{"compound": "WSe2", "system": "W recoil, 2H polytype, bonded to 6 Se, 150-atom supercell at 0 K, r2SCAN+rVV10 lattice, recoil along [-1 0.52 0.48 0.11], 36° off a bond direction, passing 0.9 Å from the W atom 3.2 Å ahead, single trajectory at 51.4 eV recoil", "method": "RPBE on r2SCAN geometries", "remark": "not checked against measurements", "total formation energy of the relaxed residual defects [eV]": 6.65}